Calculated properties

[r2SCAN meta-GGA] amorphous In-Ga oxide (In:Ga = 2:1), In atom (neighbours O at 2.05, 2.07, 2.25, 2.33, 2.42 and 2.45 Å; nearest metal Ga at 3.09 Å; 3.94 Å from the defect) at an O vacancy (charge +1; the missing O was bonded to 2 In and 1 Ga; nearest metals Ga at 1.8 Å, In at 2.1 Å, In at 2.3 Å, In at 3.2 Å and Ga at 3.3 Å) (remark: not checked against measurements; a learned potential made the glass; the structure isn't a minimum in HSE06; it may ionize in a larger cell; this method's Ga and In couplings were 30 to 70% too small in two measured radicals; the isotropic part lacks core polarization; this form is never the stable one in HSE06): A_iso(¹¹⁵In) = 172 MHz, principal ¹¹⁵In hyperfine coupling constant of least magnitude = 171 MHz, ¹¹⁵In A-tensor principal value (middle by absolute value) = 172 MHz, A_max(¹¹⁵In) (hyperfine principal value of largest magnitude) = 172 MHz
[r2SCAN meta-GGA] Y_Ru in a-Ru46W28N26, mean over sites (remark: not checked against measurements; a learned potential made the glass; the glass settled further at some sites; only 2 sites gave a value): substitution energy relative to bulk Y and bulk Ru = -0.37 eV